Ti2CN [R-3m] by the RPA on the bulk modulus (on r2SCAN's orbitals) => B_RPA 275 GPa
Ba5Sb2O2 [P4/mmm] by the RPA on the bulk modulus (on r2SCAN's orbitals) => B_RPA 42.4 GPa